crystal; symmetry; method; remark; net spin moment [μB per atom]
HfBCl; P3̄m1; r²SCAN+rVV10; -; 0.00
K2CoVF6; Fm-3m; r²SCAN+U; -; 0.60
CaZn7Fe2O10; Cm; r²SCAN; -; 0.00
HgO; P4₁22; r²SCAN+rVV10; -; 0.00
CsKFe2S4; C2; r²SCAN; -; 0.00
Pd₂IBr₃; Cc; HSE06+D3; -; 0.00
MgZnB2O5; P-1; r²SCAN+rVV10; -; 0.00
AgCuB₂Se₄; I4̄; r²SCAN; -; 0.00
Li₃Ni₃In₂; I4̄2d; r²SCAN; -; 0.08
MnO; P4₂/mnm; GGA-PBE; -; 0.00
Sr₂TcO₄; I4/mmm; r²SCAN; -; 0.00
Pa₂NiAsP; P6₃/mmc; r²SCAN; -; 0.00
Pr6Fe13Sb; I4/mcm; r²SCAN; 4f moments left out; 0.00
MoReO₄Cl₂; P2₁/m; r²SCAN+rVV10; -; 0.00
Rb₂Mo₈O₂₅; C2/m; r²SCAN+rVV10; -; 0.00
CdZrF6; Fm-3m; r²SCAN+U; -; 0.00
NbTe₂; P6₃/mmc; r²SCAN+rVV10; -; 0.11
Ti₆MoIr; I4/mmm; r²SCAN; -; 0.00
Sr₃In₂Si₃O₁₂; Ia3̄d; r²SCAN; -; 0.00
Li₅ON; P6₃/mmc; GGA-PBE; -; 0.00
AsI₃; R3̄; r²SCAN+rVV10; -; 0.00
VB₂; I4₁/amd; GGA-PBE; -; 0.00
LiCo2InS4; P-3m1; r²SCAN+rVV10; -; 0.00
FeGeO₃Br; R3̄; r²SCAN+rVV10; -; 0.00
KBeGaAs₂; I4̄m2; r²SCAN+rVV10; -; 0.00
Sm₂Mg₃Cd; R3̄m; r²SCAN; 4f moments left out; 0.00
LaSe₂; P2₁/c; r²SCAN+rVV10; -; 0.00
Na₃La₅Sb₆; R3; r²SCAN+rVV10; -; 0.00
LiYCl₄; I4₁/a; r²SCANh; -; 0.00
Bi₄I; C2/m; r²SCAN+D4; -; 0.00
LuHTe; P6̄m2; r²SCAN+rVV10; -; 0.00
RbPdAuCl₄; C2/c; r²SCAN; -; 0.00